DFT results

We ran HSE06 on r2SCAN geometries on a Zn atom (bonded to 4 O; 3.95 Å from the defect) at an O vacancy (charge +2; the missing O was bonded to 1 Ga and 3 Zn; nearest metals Ga at 2.3 Å, Zn at 2.6 Å, Zn at 3.1 Å, Zn at 3.5 Å and Ga at 3.6 Å) in amorphous InGaZnO4 with a low mass density of 5.53 g cm⁻³ (remark: such values missed their lab check; a learned potential made the glass) and found that its quadrupole coupling C_Q of ⁶⁷Zn is 23.2 MHz.